First-principles data

[r²SCAN+rVV10] silanol-terminated SiO2 (α-cristobalite, (101) face) with 4.9 single ≡Si–OH sites per nm², Cl atom (bonded to 2 Al) of intact adsorbed Al2Cl6, coverage 0.61 per nm² (remark: partly dissociated, with a bond stretched by over 18%; at best metastable, as a reacted form is lower): d_min(Cl–Al) = 2.25 angstrom, longest Cl–Al bond length = 2.31 angstrom, Δz above the uppermost heavy atom of the adsorbate-free surface = 0.8 angstrom